Computed values

| Compound | Space group | Case | Method | Remark | Result | measured |
|---|---|---|---|---|---|---|
| B6 Mg2 Y1 | P2/m | substitutional Hf impurity at the Y site (HfY), 1 in 4 | optB88-vdW | doubtful: it includes the strain energy of another functional's geometry | substitution energy -1.16 eV | - |
| orthorhombic ZnSiN2 | Pna21 | - | HSE06@PBE | - | calculated Eg 4.98 eV | - |
| half-Heusler TiPtGe | - | substitutional Al impurity at the Ge site (AlGe), 1 in 8 | DFT-LDA | doubtful: it includes the strain energy of another functional's geometry | substitution energy 0.43 eV | - |
| Bi1 Sb1 Se1 Te2 | R3m | - | GLLB-SC | - | calculated direct band gap 0.235 eV | - |
| Nb1 O1 S7 Ta1 W2 | Cm | - | DFT (PBEsol) | - | volume per atom 18.0 Å^3/atom | - |
| HfPtS2Se2 | Imm2 | (110) surface, 5.3 Å film | DFT (PBE) | - | average nearest-neighbor distance 2.423 Å; separation of the film's two opposite outermost atomic planes 3.346 Å; shortest nearest-neighbor distance 2.382 Å | - |
| (1 0 0) ordered TiGe₀.₅Si₁.₅ surface | C2 | 6.3 Å film | DFT-LDA | doubtful: it includes the strain energy of another functional's geometry | specific surface energy 2.06 J m⁻² | - |
| SiO2 | Cc | (010) surface, 8.7 Å film | HSE06@PBE | - | electron affinity χ 4.26 eV | SiO2 (phase not stated): electron affinity = 0.9 eV |